second transition state in the aqueous cleavage of the Si-F bond of Si(OH)3-F by OH⁻, no further explicit waters, etchant at 1 mol/L, associative path; at this point: Si-F breaks by ωB97M-V/SMD//B3LYP-D4 => Si-F Wiberg bond order (bond to the leaving group) 0.17, intrinsic atomic orbital charge on the central Si 1.93 e, intrinsic atomic orbital charge on the leaving F -0.81 e